- CaAgIn$_{2}$ (space group Cmcm): r2SCAN computed band gap 0.00 eV
- Mg2SSe (space group R-3m), at 2.5 GPa: RS-DDH computed band gap 3.16 eV
- GeSiO$_{4}$ (space group Cmmm): GLLB-SC computed band gap 5.51 eV
- CuTe$_{2}$S (space group Cm): r2SCAN computed band gap 0.00 eV
- CuAu-ordered GaAlN$_{2}$, external pressure of 10 GPa: HSE06 computed band gap 4.55 eV
- LaFe2SiP (space group I4mm): vdW-DF2 computed band gap 0.00 eV
- CaPd$_{2}$Sn (space group R$\bar{3}$m), [1$\bar{1}$00] axis strained uniaxially by +1.5%: MVS computed band gap 0.00 eV
- NbSn$_{2}$ (space group I4/mmm): BEEF-vdW computed band gap 0.00 eV [measured: NbSn2 (Fddd): band gap = 0 eV (a metal, no gap)]
- Ti$_{2}$Cr$_{2}$C$_{3}$ (space group C2/m): HSE06 computed band gap 0.00 eV
- SnHfS2Se2 (space group C2): HSE06 computed band gap 1.12 eV
- TaRuRhGa (space group F$\bar{4}$3m): HISS computed band gap 0.00 eV
- Li3LaAs2 (space group P-3m1): HSE06 computed band gap 0.85 eV
- MgIn2GeN4 (space group I-42m): PBEsol computed band gap 0.87 eV
- HfTiIr4Zn2 (space group P4/mmm): HISS computed band gap 0.00 eV
- Ag$_{4}$Sn$_{2}$Se$_{3}$STe$_{2}$ (space group P1): PBEsol+D3(BJ)+U computed band gap 0.00 eV
- MgGa2GeN4 (space group I-42m), -1.5% uniaxial strain along [001], other dimensions held: GLLB-SC computed band gap 3.78 eV
- Zr2Ir3Cd2 (space group R-3m), +1.2% uniaxial strain along [1-100]: HSEsol computed band gap 0.00 eV
- BaMnCoP$_{2}$ (space group I$\bar{4}$m2): HSE06 computed band gap 0.00 eV
- Sn3Si5 (space group Cm): HSE06 computed band gap 0.68 eV
- ScSbO$_{3}$ (space group R3m): HSE06 computed band gap 4.70 eV
- Pt2Se3Te (space group P3m1), -1% uniaxial strain along [1-100]: HISS computed band gap 0.00 eV
- Pb$_{3}$ZnSe$_{3}$Te (space group R3m): PBEsol (remark: doubtful: this method may have relaxed the cell to another structure than the given one) computed band gap 0.00 eV
- V$_{4}$InAlC$_{2}$ (space group P$\bar{6}$m2): r2SCAN+D3(BJ)-ATM computed band gap 0.00 eV
- ZnPb$_{2}$I$_{6}$ (space group C2/m): HSE06 computed band gap 2.59 eV
- CsRbSe (space group F$\bar{4}$3m): HSE06 computed band gap 2.62 eV
- PbSn$_{2}$ZnS$_{4}$ (space group Cm), +3% (100) biaxial strain, out-of-plane dimension fixed: r2SCAN computed band gap 1.65 eV
- ZrTaSnS$_{6}$ (space group P3m1), external pressure of 3 GPa: HSE06+D3(BJ) computed band gap 0.00 eV
- W$_{10}$AgAu (space group C2/m), same cell size and shape as Ta$_{10}$AgAu: HSE06 computed band gap 0.00 eV
- monoclinic HfO2 (space group P21/c), at 6 GPa: HSE06 computed band gap 5.80 eV [measured: HfO2 (monoclinic, P21/c) at ambient pressure: band gap = 6.0 eV (approximate)]
- Ga$_{3}$AlAs$_{2}$Sb$_{2}$ (space group P3m1): r2SCAN0 computed band gap 1.03 eV
- SiSTe (space group P2$_{1}$/c): DD-r2SCANH computed band gap 3.12 eV
- magnesium oxide (MgO), +3.6% (110) biaxial strain, out-of-plane dimension fixed: HSE06 computed band gap 5.73 eV [measured: unstrained MgO (Fm-3m): band gap = 7.7 eV (direct, optical)]